DFT results

Calculations on Si on As's site next to Zn on Ga's site in zinc-blende GaAs (space group F-43m) (charge -1, spin 1/2, about C3v symmetry, nucleus: Zn with 3 As at 2.43 Å and 1 Si at 2.55 Å, part of the defect, 2.55 Å from the atom with the most spin) with DD-PBE0 on HSE06 geometries yield a quadrupole coupling eQVzz/h of ⁶⁷Zn of 15.3 MHz and a net spin on the atom (in its Voronoi cell) of 0.122 electrons. With PBEsol on HSE06 geometries, we obtain for Hf on Al's site next to Zn on Al's site in wurtzite AlN (space group P63mc) (charge +1, spin 1/2, about Cs symmetry, nucleus: Zn with 4 N at 1.96 to 2.19 Å, part of the defect, 2.19 Å from the atom with the most spin) a quadrupole coupling eQVzz/h of ⁶⁷Zn of 41.4 MHz and a net spin on the atom (in its Voronoi cell) of 0.060 electrons. Calculations on Na on Zn's site next to a vacancy of O in wurtzite ZnO (space group P63mc) (charge 0, spin 1/2, about Cs symmetry, nucleus: Zn with 3 O at 1.93 to 1.94 Å, with the most spin, mean of 2 alike) with DD-PBE0 on HSE06 geometries (remark: this charge is never the stable one) yield a quadrupole coupling eQVzz/h of ⁶⁷Zn of 40.0 MHz and a net spin on the atom (in its Voronoi cell) of 0.190 electrons. With HSE06, we obtain for N on O's site next to Zn on Ga's site in β-Ga2O3 (space group C2/m) (charge +3, spin 1/2, on the Ga site with 4 O at a mean 1.84 Å and the O site with 3 Ga at a mean 1.91 Å, about Cs symmetry, nucleus: Zn with 3 O at 1.85 to 1.92 Å, part of the defect, 2.35 Å from the atom with the most spin) a quadrupole coupling eQVzz/h of ⁶⁷Zn of 57.8 MHz, a field-gradient asymmetry η of 0.25, a net spin on the atom (in its Voronoi cell) of 0.020 electrons, a net s spin on the atom (in its PAW sphere) of -0.001 electrons, a net p spin on the atom (in its PAW sphere) of 0.006 electrons and a net d spin on the atom (in its PAW sphere) of 0.011 electrons. Calculations on a zinc-on-gallium antisite neighboring a lithium-for-zinc substitution (Zn_Ga–Li_Zn) in InGaZnO4 (IGZO) (space group P2/m) (Ga and Zn ordered in rows, charge -1, spin 1/2, about C1 symmetry, nucleus: Zn with 5 O at 1.98 to 2.24 Å, part of the defect, 2.01 Å from the atom with the most spin) with HSE06 yield a quadrupole coupling eQVzz/h of ⁶⁷Zn of 8.74 MHz, a field-gradient asymmetry η of 0.44, a net spin on the atom (in its Voronoi cell) of -0.003 electrons, a net s spin on the atom (in its PAW sphere) of -0.004 electrons, a net p spin on the atom (in its PAW sphere) of -0.006 electrons and a net d spin on the atom (in its PAW sphere) of 0.006 electrons. With HSE06, we obtain for a zinc-for-indium substitution neighboring a nitrogen-for-oxygen substitution (Zn_In–N_O) in bixbyite indium oxide (space group Ia-3) (charge +2, spin 1, on the In site with 6 O at a mean 2.19 Å, about C1 symmetry, nucleus: Zn with 4 O at 1.98 to 2.10 Å and 1 N at 2.21 Å, part of the defect, 2.21 Å from the atom with the most spin) a quadrupole coupling eQVzz/h of ⁶⁷Zn of 39.9 MHz, a field-gradient asymmetry η of 0.40, a net spin on the atom (in its Voronoi cell) of 0.027 electrons, a net s spin on the atom (in its PAW sphere) of -0.001 electrons, a net p spin on the atom (in its PAW sphere) of 0.005 electrons and a net d spin on the atom (in its PAW sphere) of 0.018 electrons. With HSE06, we obtain for Zn on C's site in C (space group Fd-3m) (charge +1, spin 3/2, about Td symmetry, nucleus: Zn with 4 C at 1.82 Å, part of the defect, 1.82 Å from the atom with the most spin) a quadrupole coupling eQVzz/h of ⁶⁷Zn of 0.00 MHz, a net spin on the atom (in its Voronoi cell) of 0.337 electrons, a net s spin on the atom (in its PAW sphere) of -0.024 electrons, a net p spin on the atom (in its PAW sphere) of 0.376 electrons and a net d spin on the atom (in its PAW sphere) of 0.131 electrons. With PBEsol on HSE06 geometries, we obtain for Zn on Ge's site in rutile GeO2 (space group P42/mnm) (charge -1, spin 1/2, about D2h symmetry, nucleus: Zn with 6 O at 1.95 to 2.02 Å, part of the defect and with the most spin) (remark: not a gapped ground state in this method) a quadrupole coupling eQVzz/h of ⁶⁷Zn of -27.4 MHz and a net spin on the atom (in its Voronoi cell) of 0.156 electrons.